Calculated properties

Compound & Space group & Case & Theory & Remark & Result & measured \\
\hline
(001)-oriented Ti surface & Fm$\bar{3}$m, cubic & 6.2 Å thick layer & PBE & - & surface energy 1.6 J/m2 & Ti (P63/mmc): mean surface energy = 1.7 J/m² \\
ordered Al$_{0.25}$Ga$_{0.75}$As & Pm$\bar{3}$m, cubic & - & PBE & - & density 5.739 g/cm³; mean distance to the nearest neighbour 2.686 Å; lattice constant a 5.372 Å; mean distance from Al to its 6 nearest neighbours 2.686 Å; mean distance from Ga to its 6 nearest neighbours 2.686 Å & - \\
Sc2AsPO8 & I-4m2 & neutral O vacancy (next to 1 P), 36-atom cell & r²SCAN & - & mean outward shift of the defect site's first shell of neighbours -0.154 Å; largest shift of a host atom 0.190 Å & - \\
α-WO$_3$ & P4/nmm, tetragonal & Nb replacing W, 25% Nb substitution & r²SCAN & - & calculated widest gap near the Fermi level 1.436 eV; calculated gap between filled and empty levels 0.000 eV & WO3 (P21/c): band gap = 2.7 eV (n-type) \\
diamond cubic Si & - & - & PBEsol & - & lattice constant a 5.431 Å; density 2.329 g/cm³; mean distance to the nearest neighbour 2.352 Å; shortest distance between two atoms other than H 2.352 Å & a = 5.43 Å (diamond, 300 K), density = 2.33 g/cm³ (bulk) \\
Ga2AlAsSb2 & P3m1 & (11-20) surface, 4.2 Å film & SCAN & - & electron affinity 3.7 eV & - \\
theta-Al2O3 & C2/m & (100) surface, 11.6 Å film & PBE+D3(BJ) & - & electron affinity 2.6 eV & Al2O3 (phase not stated): electron affinity = 1.92 eV \\
GaAl3As4 & Amm2 & - & HSE06@PBE & - & calculated band gap 1.9 eV & Ga0.25Al0.75As (alloy, F-43m): band gap = 2.0 eV (300 K, indirect, Schottky barrier photoresponse) \\
YAl$_2$Ge$_2$ & P$\bar{3}$m1, trigonal & Si replacing Ge, sublattice concentration 1/12 & r²SCAN & - & density of states within about 0.4 eV of the Fermi level 0.296 states/eV per atom & - \\
ZnSiO$_3$ & C2/m, monoclinic & neutral Zn vacancy, 30-site supercell & r2SCAN+rVV10 & - & largest spin moment on one atom 0.275 μB & - \\
ordered Sc$_{0.25}$Al$_{0.75}$N & Pm$\bar{3}$m, cubic & neutral N vacancy (next to 4 Al and 2 Sc), 32-site supercell & r2SCAN+D3(BJ)-ATM & - & calculated widest gap near the Fermi level 1.511 eV; calculated gap between filled and empty levels 0.000 eV & - \\
(010)-oriented ordered Zr$_{0.5}$Ti$_{0.5}$O$_2$ surface & P2$_1$/m, monoclinic & 3.8 Å thick layer & r²SCAN & - & ionization energy 7.9 eV & - \\
Bi$_2$InSbS$_2$Te$_4$ & Pm, monoclinic & isolated sheet, 1-layer & LDA & - & hole mass (harmonic mean over directions) 0.639 m_e & - \\
(11$\bar{2}$0)-oriented hexagonal close-packed Re surface & - & 8.3 Å thick layer & LDA & - & density of states within about 0.2 eV of the Fermi level 0.797 states/eV per atom & - \\
(100)-oriented TiGeO$_4$ surface & Cmmm, orthorhombic & 9.6 Å thick layer & PBEsol & - & surface energy 0.8 J/m2 & - \\
(110)-oriented rock-salt CaTe surface & Fm$\bar{3}$m, cubic & 11.1 Å thick layer & PBEsol & - & ionization energy 4.2 eV & - \\
Pd$_6$SiGe$_2$ & P$\bar{6}$, hexagonal & - & r²SCAN & doubtful: it includes the strain energy of another functional's geometry & energy of mixing from Pd2Ge and Pd2Si in the P31m structure 4.116 meV/atom & - \\
ordered PbSe$_{0.75}$S$_{0.25}$ & Pm$\bar{3}$m, cubic & - & SevenNet-0 (machine-learned potential) & doubtful: the cell and its end members may not have kept one structure & energy of mixing from PbS and PbSe in the Fm-3m structure 8.360 meV/atom & - \\
InGaBAs$_3$ & P3m1, trigonal & - & PBE & - & density of states within about 0.2 eV of the Fermi level 0.051 states/eV per atom & - \\
2H-TaS$_2$ & - & - & LDA & - & density of states within about 0.2 eV of the Fermi level 0.761 states/eV per atom & - \\
(001)-oriented AlPO$_4$ surface & P2$_1$, monoclinic & 9.0 Å thick layer & PBE+D3(BJ) & - & electron affinity 4.0 eV & - \\
Ti$_3$S$_4$ & P6$_3$/m, hexagonal & - & PET-MAD-S 1.6 (machine-learned potential) & - & lowest optical phonon at the zone centre (negative if imaginary) 108.1 cm⁻¹ & - \\
ordered InTe$_{0.25}$Se$_{0.25}$S$_{0.5}$ & P3m1, trigonal & neutral Te vacancy, vs. pure elements, 32 atoms/cell & LDA & doubtful: it includes the strain energy of another functional's geometry & formation energy 1.6 eV & - \\
(11$\bar{2}$0)-oriented B$_2$NP surface & R3m, rhombohedral & 7.2 Å thick layer & r²SCAN & - & electron affinity 4.7 eV & - \\